{"compound": "Al₅Rh₄Ta", "space_group": "P4/mmm, no. 123", "method": "r2SCAN meta-GGA", "unit-cell parameter a [Å]": 2.953, "cell length c [Å]": 15.90, "mass density [g/cm³]": 8.710, "mean nearest-neighbor separation [Å]": 2.597}
{"compound": "AlCuRh", "space_group": "Fmmm, no. 69", "method": "r2SCAN meta-GGA", "near-Fermi-level density of states (DOS, window half-width ≈ 0.2 eV) [states/eV per atom]": 0.355}
{"compound": "HfZr3Se8", "space_group": "P-4m2", "method": "DFT (PBEsol)", "formation enthalpy [eV per atom]": -1.08}
{"compound": "GaRh₆Nb", "space_group": "P4/mmm, no. 123", "method": "PET-OMat-S (machine-learned potential)", "Voigt–Reuss–Hill shear modulus [GPa]": 98.74, "VRH Young's modulus [GPa]": 258.2, "elastic stiffness constant C11 [GPa]": 379.8, "elastic stiffness constant C12 [GPa]": 109.6, "elastic stiffness constant C13 [GPa]": 182.2, "elastic stiffness constant C33 [GPa]": 306.4}